Simulation summary

## gaseous GeHBr2⁻, singlet, anion of: dibromogermyl radical
ωB97X-D3(BJ) results
Hirshfeld charge q(Ge): -0.08 e
Hirshfeld charge q(H): -0.14 e
q_Hirshfeld per Br atom: -0.39 e

## gaseous Ge(NMe2)4, name: tetrakis(dimethylamino)germane
ωB97X-D3(BJ) results
Hirshfeld charge q(Ge): 0.54 e
q_Hirshfeld per NMe2 ligand: -0.13 e

## gaseous GeMe3I⁻, doublet, in loosely held pieces, anion of: iodotrimethylgermane
ωB97X-D3(BJ) results
Hirshfeld charge q(Ge): 0.23 e
Hirshfeld charge q(I): -0.79 e
Hirshfeld spin population on the Ge atom: 0.71
Hirshfeld spin population on the I atom: 0.00

## gaseous GeOF⁻, singlet, anion of: fluorooxogermanium
ωB97X-D3(BJ) results
Hirshfeld charge q(Ge): 0.00 e
Hirshfeld charge q(O): -0.61 e
Hirshfeld charge q(F): -0.39 e